Simulation summary

According to RPBE//r2SCAN+rVV10, the reaction O-H* + GaMe3 → O-GaMe2* + CH4 (first ligand exchange) on hydroxylated monoclinic HfO2(001), with 7.6 bridging OH per nm² (cell area 1.06 nm²) (remark: r2SCAN+rVV10 missed its lab check on barriers) has an activation energy from the adsorbed state of 0.52 eV, an energy of the transition state with respect to the infinitely separated reactants of 0.77 eV, a backward activation energy from the adsorbed product complex of 1.14 eV and an overall E$_{a}$ (max. rise from any state to a later state, incl. desorption) of 0.77 eV.

At the rev-vdW-DF2//r2SCAN+rVV10 level, the reaction AsH3(g) → AsH2* + H* (dissociative adsorption) at the two atoms of one dimer (bare Si and bare Si) on clean Si$_{0.5}$Ge$_{0.5}$(001)-(2×1) surface, pseudomorphically strained to Si (−2.0% strain) (2.36 nm² supercell) (remark: r2SCAN+rVV10 missed its lab check on barriers; one random arrangement of the alloy) shows an activation energy from the adsorbed state of 0.73 eV, a TS energy vs. separated reactants of -0.16 eV and a reverse reaction barrier of 1.98 eV.

According to HSE06-D3(BJ)//r2SCAN+rVV10, the reaction O-H* + Ru(EtCp)(NC4H4) → O-Ru(NC4H4)* + EtCpH (Ru(EtCp)(NC4H4) = (ethylcyclopentadienyl)(pyrrolyl)ruthenium) on amorphous Al2O3 with 7.2 OH per nm² (1.11 nm² cell) (remark: r2SCAN+rVV10 missed its lab check on barriers; a lower path may exist; one patch of a glass that a learned potential made; the slab has a lower form) has an activation barrier from the adsorbed state of 2.86 eV and an apparent activation energy relative to the separated reactants of 0.79 eV.

According to rev-vdW-DF2//r2SCAN+rVV10, the reaction Cl* + H* → HCl(g) (recombinative desorption) at the two atoms of one dimer (Si-Cl and Si-H) on Si(001)-(2×1) with H on the surrounding sites and one C atom in the nearest non-bonded equivalent top-layer site (2.36 nm² supercell) (remark: r2SCAN+rVV10 missed its lab check on barriers; the saddle may be that of another motion) has a forward reaction barrier, E$_{a}$,fwd of 2.53 eV, a backward barrier from the adsorbed products of 0.00 eV and an effective energy barrier including the desorption step (largest climb from any state to any later state) of 2.79 eV.

At the optB88-vdW//r2SCAN+rVV10 level, the reaction Mo(C6H6)2 → C12H11Mo* + H* (by C-H scission, on the surface's metal atoms) at a full inhibitor layer of acetylacetone (enol) (bound by Hacac → C5H7O2* + ½ H2; 3.4 per nm²), less one molecule per cell, on bare TiN(100) (1.78 nm² cell) (remark: not checked against measurements; from a constrained structure, not a true saddle; its electronic state is in doubt) shows an activation barrier from the adsorbed state of 3.08 eV.

According to rev-vdW-DF2//r2SCAN+rVV10, the reaction N-H* + Hf(MeCp)2Me(OMe) → N-Hf(MeCp)2Me* + MeOH (Hf(MeCp)2Me(OMe) = methoxo(methyl)bis(methylcyclopentadienyl)hafnium) on amorphous Si3N4 with 4.3 NH2 and 4.3 NH per nm² (1.16 nm² cell) (remark: r2SCAN+rVV10 missed its lab check on barriers; its edge-sharing tetrahedra may be unusually reactive; one patch of a glass that a learned potential made; the slab has a lower form) has an activation barrier from the adsorbed state of 0.99 eV and an apparent activation energy relative to the separated reactants of 0.08 eV.

According to rev-vdW-DF2//r2SCAN+rVV10, the reaction PH3(g) + Cl* → PH2* + HCl(g) (exchange with a surface group; the two bonds swap partners) at a surface Si atom on Cl/Si(001)-(2×1) (2.36 nm² supercell) (remark: not checked against measurements) has an activation energy from the adsorbed state of 0.92 eV, a TS energy vs. separated reactants of 0.80 eV and a reverse activation barrier with an intermediate as starting state of 0.10 eV.

At the RPBE//r2SCAN+rVV10 level, the reaction ethanedithiol → C2H5S2* + H* (by S-H scission; ethanedithiol = 1,2-ethanedithiol) on W(110) (clean surface) (surface cell area 1.13 nm²) (remark: r2SCAN+rVV10 missed its lab check on barriers) shows an activation barrier from the adsorbed state of 0.31 eV and an apparent activation energy relative to the separated reactants of -1.06 eV.

At the HSE06-D3(BJ)//r2SCAN+rVV10 level, the reaction O-H* + SiH3(NiPr2) → O-SiH2(NiPr2)* + H2 (SiH3(NiPr2) = (diisopropylamino)silane) on amorphous SiO2 with 4.1 OH per nm² (1.45 nm² cell) (remark: r2SCAN+rVV10 missed its lab check on barriers; one patch of a glass that a learned potential made; the adsorbed and transition states count from slightly different forms of the surface; the slab has a lower form) shows an activation barrier from the adsorbed state of 1.62 eV.

At the HSE06-D3(BJ)//r2SCAN+rVV10 level, the reaction N-H* + HfCp(NMe2)3 → N-Hf(C5H5)(NMe2)2* + HNMe2 (HfCp(NMe2)3 = (cyclopentadienyl)tris(dimethylamido)hafnium) on a-Si$_{2}$N$_{2}$O with mixed termination (1.7 NH$_{2}$ + 3.4 OH + 3.4 NH per nm²) (surface cell area 1.18 nm²) (remark: r2SCAN+rVV10 missed its lab check on barriers; a lower path may exist; its edge-sharing tetrahedra may be unusually reactive; one patch of a glass that a learned potential made; the slab has a lower form) shows an activation barrier from the adsorbed state of 0.65 eV and an apparent activation energy relative to the separated reactants of -0.41 eV.

At the RPBE//r2SCAN+rVV10 level, the reaction NH3(g) → NH2* + H* (dissociative adsorption; NH2 goes to the Ga atom and H to the N atom) at two bonded surface atoms (bare Ga and bare N) on clean GaN(10-10), strained by −3.0% in its plane (1.24 nm² cell) (remark: r2SCAN+rVV10 missed its lab check on barriers) shows an activation energy from the adsorbed state of 0.88 eV, a TS energy vs. separated reactants of -0.23 eV and a reverse reaction barrier of 1.61 eV.

According to rev-vdW-DF2//r2SCAN+rVV10, the reaction H* + H* → H2(g) (recombinative desorption) at neighbouring atoms of two dimers in one row (Si-H and Si-H) on H-covered Si(001)-2×1, with one P atom in the nearest like top site that isn't bonded to the site (bare P (no H), cell area 2.36 nm²) (remark: r2SCAN+rVV10 missed its lab check on barriers) has a forward reaction barrier, E$_{a}$,fwd of 2.09 eV, a backward barrier from the adsorbed products of -0.07 eV and an effective energy barrier including the desorption step (largest climb from any state to any later state) of 2.24 eV.

At the PBE0-D3(BJ) on r2SCAN+rVV10 geometries level, the reaction Si-H + H2O → Si-OH + H2 of one molecule with one Si-H bond in a-Si:H (10% H, H$_{12}$Si$_{108}$ cell) (at one 1.49 Å bond picked as typical, with the attacked Si bonded to H at 1.49, H at 1.49, Si at 2.34 and Si at 2.36 Å, and the leaving H to 1 Si) (remark: barely checked against measurements; a learned potential made the glass; probably about 0.2 eV too low, to judge by coupled cluster on molecules) shows a ΔE‡ relative to the molecule's lowest minimum beside the bond of 1.06 eV.

According to rev-vdW-DF2//r2SCAN+rVV10, the reaction CH3* + H* → CH4(g) (recombinative desorption) at the two atoms of one dimer (Ge-CH3 and Ge-H) on otherwise clean germanium (001)-(2×1) surface (2.56 nm² supercell) (remark: r2SCAN+rVV10 missed its lab check on barriers) has a forward reaction barrier, E$_{a}$,fwd of 2.22 eV and a backward barrier from the adsorbed products of 1.70 eV.

At the rev-vdW-DF2//r2SCAN+rVV10 level, the reaction MoCp2H2 → MoH(C5H5)2* + H* (MoCp2H2 = bis(cyclopentadienyl)dihydridomolybdenum) on Co(0001) (clean surface) (surface cell area 0.84 nm²) (remark: r2SCAN+rVV10 missed its lab check on barriers; crowded by its periodic images; the adsorbed molecule has a nearly broken bond) shows an activation barrier from the adsorbed state of 0.35 eV.

According to optB88-vdW//r2SCAN+rVV10, the reaction Ru(dmbd)(CO)3 → C9H9O3Ru* + H* (by C-H scission; Ru(dmbd)(CO)3 = tricarbonyl(2,3-dimethylbutadiene)ruthenium) on wurtzite CoO(0001) with 5.7 bridging OH per nm² (a model of cobalt's native oxide) (1.40 nm² cell) (remark: r2SCAN+rVV10 missed its lab check on barriers; a lower path may exist; this method nearly closes the oxide's gap) has an activation barrier from the adsorbed state of 1.03 eV and an apparent activation energy relative to the separated reactants of 0.27 eV.

According to r2SCAN+rVV10, the reaction MoCp2H2 → MoH(C5H5)2* + H* (MoCp2H2 = bis(cyclopentadienyl)dihydridomolybdenum) on hydroxylated (-111) surface of monoclinic ZrO$_{2}$, with 4.5 bridging OH groups per nm² (surface cell area 1.33 nm²) (remark: this method missed its lab check on barriers; includes a rearrangement of the surface) has an activation barrier from the adsorbed state of 2.39 eV.

According to rev-vdW-DF2//r2SCAN+rVV10, the reaction C3H9OSi* + H2O → C3H10OSi + OH* at a full inhibitor layer of (dimethylamino)trimethylsilane (bound by SiMe3(NMe2) + H* → SiC3H9* + C2H7N; 2.7 per nm²) on amorphous MoO$_{3}$ surface bearing 4.1 OH groups per square nanometer, a model of the native oxide on Mo metal (surface cell area 1.46 nm²) (remark: r2SCAN+rVV10 missed its lab check on layers' densities and losses; a higher saddle may lie on the way; one patch of a glass that a learned potential made) has an activation barrier from the adsorbed state of 0.53 eV and an apparent activation energy relative to the separated reactants of 0.19 eV.

At the PBE0-D3(BJ) on r2SCAN+rVV10 geometries level, the reaction Si-N + H2O → Si-OH + H-N of one molecule with one Si-N bond in amorphous Hf2Si2O5N2 (at the bond with the lowest transition state found) (remark: barely checked against measurements; a learned potential made the glass; probably about 0.2 eV too low, to judge by coupled cluster on molecules; the search is unsure in glasses with a metal) shows a ΔE‡ relative to the molecule's lowest minimum beside the bond of 0.21 eV.